First-principles data

Task: estimate the DFT-r2SCAN result for triiron aluminide (No. 71).
Answer: colour CIELAB (L*) 79, colour CIELAB (a*) -1, colour CIELAB (b*) 5 and colour CIELAB (C*) 5